DFT results

* cubic Ca3BiN(110) deposited on cubic CuI(110): r²SCAN+rVV10 with HSE06 band edges valence offset (film less substrate) 2.32 eV, conduction offset (film less substrate) 0.47 eV
* hexagonal BN(0001) deposited on hexagonal WSe2(0001): r²SCAN+rVV10 with HSE06 band edges valence offset (film less substrate) -1.66 eV, conduction offset (film less substrate) 2.44 eV